Computed values

We ran ωB97M-V//r2SCAN+rVV10 on butanal adsorbed on methylated amorphous SiO2 (a model of SiOCH), with 2.8 Si-CH3 and 1.4 OH per nm² (1.45 nm² cell) (remark: not checked against measurements; one patch of a glass that a learned potential made; the slab may have a lower form) and found that its molecular adsorption energy (negative if bound) is -0.87 eV.